Calculated properties

## Ta₂W₃Ge₂Si₈ [Fmm2, orthorhombic], biaxially strained by +2% in the (001) plane
r2SCAN+SOC results
electronic density of states near the Fermi level (within about 0.4 eV): 0.239 states/eV per atom